| formula | symmetry | case | functional | remark | result | measured |
|---|---|---|---|---|---|---|
| TaTiB4 | P6/mmm | 2 + 2 superlattice | GGA-PBEsol | - | density 8.641 g/cm³; mean distance to the nearest neighbour 1.971 Å; lattice constant a 3.060 Å; lattice constant c 12.90 Å; mean distance from Ti to its 12 nearest neighbours 2.362 Å; mean distance from Ta to its 12 nearest neighbours 2.421 Å | - |
| CeYCu$_4$Si$_2$Ge$_2$ | P4mm | 1 + 1 superlattice | SevenNet-l3i5 (machine-learned potential) | - | shear modulus (Hill average) 46.59 GPa; Young's modulus (Hill average) 122.0 GPa; Poisson's ratio (Hill average) 0.310; longitudinal speed of sound in a polycrystal 4.978 km/s; transverse speed of sound in a polycrystal 2.614 km/s; elastic Debye temperature 340.7 K | - |
| trigonal WVS2Te2 | P3m1 | - | r²SCAN | - | net magnetic moment 0.15 μB/atom | - |
| SnMoNi$_6$ | Pmm2 | 1 + 1 superlattice | GGA-PBEsol | - | formation energy -0.14 eV/atom | - |
| Bi2Te2Se | - | sheet | PET-MAD-S 1.6+D3(BJ) (machine-learned potential) | - | formation energy -0.30 eV/atom | - |
| In$_4$AlGaSb$_6$ | P3m1 | 2 + 2 superlattice | PET-OMat-S (machine-learned potential) | - | volume 34.4 Å³/atom | - |
| OsAsP | P2$_1$2$_1$2 | 2 + 2 superlattice | GGA-PBEsol | - | elastic Debye temperature 483.9 K | - |
| CsVBr3 | P63/mmc | - | r2SCAN+rVV10 | not the ground state; doubtful: it includes the strain energy of another functional's geometry | formation energy -1.82 eV/atom | - |
| Mg$_4$ZnCdAs$_4$ | P$\bar{4}$m2 | 1 + 1 superlattice | r2SCAN+D3(BJ) | - | density of states within about 0.4 eV of the Fermi level 0.085 states/eV per atom | - |
| HfSiO$_4$ (hafnium silicate) | P2$_1$/c | - | GGA-PBE | - | density 7.258 g/cm³; mean distance to the nearest neighbour 1.847 Å; lattice constant a 5.370 Å; lattice constant b 4.610 Å; lattice constant c 5.356 Å; β of the conventional cell 111.0 ° | HfSiO4 (hafnon (zircon type), I41/amd): density 6.97 g/cm³ |
| Sc$_2$GaAlO$_6$ | R3 | - | SevenNet-0 (machine-learned potential) | - | shear modulus (Hill average) 79.75 GPa; Young's modulus (Hill average) 208.1 GPa; elastic constant C11 321.4 GPa; elastic constant C12 156.7 GPa; elastic constant C13 106.7 GPa; elastic constant C33 246.2 GPa | - |
| TaWC$_2$ | P3m1 | - | GGA-PBE | doubtful: it includes the strain energy of another functional's geometry | formation energy 0.26 eV/atom | - |